Calculated properties

Task: estimate the PET-MAD-S 1.6 (machine-learned potential) result for rhombohedral ScYSe2 (space group R-3m).
Answer: lowest zone-centre optic mode frequency (negative when imaginary) 106.2 cm^-1

Task: estimate the LDA result for cubic RhPdYMg (space group F-43m).
Answer: mean atomic volume 17.1 Å³/atom

Task: estimate the HSE06 result for trigonal CuAg2Pt3 (space group P-3m1) (+1% uniaxial strain along [11-20]).
Answer: mean atomic volume 15.3 Å³/atom

Q: What does PET-OMAD-S (machine-learned potential) give for cubic PtBi2 (space group Fm-3m)?
A: The bulk modulus K is 86 GPa.

Task: estimate the TPSS result for triclinic PbMgLi2Se3S (space group P1).
Answer: computed bandgap 1.10 eV

Task: estimate the MS-PBEl result for HgSn3Te3Se (space group Amm2).
Answer: density of states within about 0.2 eV of the Fermi energy 0.073 states/eV per atom

Task: estimate the r²SCAN result for tetragonal Ag3Sc2 (space group I4/mmm).
Answer: mean atomic volume 19.2 Å³/atom

Q: What does MS2 give for tetragonal AlPd2Ta (space group P4/mmm)?
A: The density of states within about 0.2 eV of the Fermi energy is 0.628 states/eV per atom and the mean Fermi velocity ⟨v_F⟩ is 5.187 10⁵ m/s.

Q: What does HISS give for Ca2Sn3Zn (space group P1) (remark: doubtful: this method may have relaxed the cell to another structure than the given one)?
A: The density of states within about 0.4 eV of the Fermi energy is 0.301 states/eV per atom.

Q: What does HSE06+D3 give for orthorhombic SiS2 (-3% uniaxial strain along [100])?
A: The lowest zone-centre optic mode frequency (negative when imaginary) is 71.30 cm^-1.

Q: What does GFN1-xTB (tight binding) give for Al2Ga2PAs2Sb (space group P1)?
A: The Voigt–Reuss–Hill shear modulus is 28.65 GPa, the Young's modulus (Voigt–Reuss–Hill average) is 74.79 GPa, the highest Γ-point phonon frequency of the simulation cell is 388.7 cm^-1, the enthalpy of mixing ΔH_mix from the I-4 end members Ga4PAs2Sb and Al4PAs2Sb is -35.51 meV per atom, the Poisson's ratio (Voigt–Reuss–Hill average) is 0.305 and the Vickers hardness predicted by an empirical model is 4.326 GPa.

Q: What does PET-MAD-S 1.6 (machine-learned potential) give for orthorhombic PtIr5 (space group Cmmm) (+1% biaxial strain in the (001) plane)?
A: The lowest zone-centre optic mode frequency (negative when imaginary) is 87.64 cm^-1.

Q: What does r2SCAN+D3(BJ) give for CO2 phase I (at 4 GPa)?
A: The computed lowest direct band-gap energy E_dir is 7.878 eV.

Task: estimate the r²SCAN result for cubic InCuGe (space group F-43m) (on the lattice of LiInGe).
Answer: density of states within about 0.2 eV of the Fermi energy 0.245 states/eV per atom and mean Fermi velocity ⟨v_F⟩ 9.240 10⁵ m/s

Q: What does vdW-DF-cx give for monoclinic Pb2SrO2I2 (space group C2/m)?
A: The θ_D^el is 154.8 K.

Q: What does mTASK give for half-Heusler PbPtZr?
A: The m_e* is 0.80 m_0.

Task: estimate the PBEsol result for TiSnTe (space group P4/nmm).
Answer: lowest zone-centre optic mode frequency (negative when imaginary) 71.75 cm^-1

Task: estimate the HISS+SOC result for triclinic CsB3S5 (space group P1).
Answer: computed lowest direct band-gap energy E_dir 4.000 eV

Task: estimate the PBEsol result for Cs5AuO2Te (space group P4/mmm).
Answer: bulk modulus K 21 GPa

Task: estimate the SG4 result for cubic CdFrCl3 (space group Pm-3m).
Answer: computed bandgap 1.71 eV

Q: What does r²SCAN give for InGa2B2As5 (space group R3m) (at 1.5 GPa) (remark: without LO-TO splitting)?
A: The maximum zone-center phonon frequency (no LO-TO splitting) is 632 cm^-1.

Q: What does r2SCAN+D3(BJ)-ATM give for trigonal In4N2PSb (space group P3m1) (-3% biaxial strain in the (0001) plane, other dimensions held)?
A: The ⟨σ_∥⟩ (tension positive) is -5.703 GPa.

Task: estimate the r2SCAN+D3(BJ) result for Rb2CdF4 (space group I4/mmm).
Answer: computed lowest direct band-gap energy E_dir 5.592 eV

Q: What does GFN1-xTB (tight binding) give for tetragonal Al4GaP2As3 (space group I-4m2) (+1.5% uniaxial strain along [110])?
A: The mean atomic volume is 21.9 Å³/atom.

Q: What does PET-OMAD-S (machine-learned potential) give for trigonal Cu2MgSrGe2 (space group P-3m1)?
A: The bulk modulus K is 66 GPa.

Q: What does PBEsol give for ScGa6AlN8 (space group P-42m)?
A: The mean atomic volume is 11.6 Å³/atom.

Q: What does GW (G0W0@HSE06) give for monoclinic AlGaS2Se (space group Cm) (+1% biaxial strain in the (100) plane, other dimensions held)?
A: The computed lowest direct band-gap energy E_dir is 3.776 eV.

Q: What does r2SCAN+D3(BJ) give for rhombohedral SnGaAlI6 (space group R3) (-0.5% uniaxial strain along [1-100])?
A: The mean atomic volume is 40.9 Å³/atom.

Task: estimate the r²SCAN result for cubic GaFe3N (space group Pm-3m).
Answer: Poisson's ratio (Voigt–Reuss–Hill average) 0.264, v_L (polycrystal) 7.635 km s⁻¹, v_t (polycrystal) 4.326 km s⁻¹ and θ_D^el 662.8 K

Q: What does r²SCAN give for orthorhombic Ga2NP (space group Pmm2) (remark: without LO-TO splitting)?
A: The maximum zone-center phonon frequency (no LO-TO splitting) is 635 cm^-1.

Q: What does SevenNet-l3i5 (machine-learned potential) give for tetragonal GdTeCl (space group P4/nmm) (remark: without LO-TO splitting)?
A: The maximum zone-center phonon frequency (no LO-TO splitting) is 225 cm^-1.

Task: estimate the HSE06+D3(BJ) result for orthorhombic Cu2SiO3 (space group Cmc21) (+0.8% biaxial strain in the (100) plane).
Answer: mean atomic volume 12.6 Å³/atom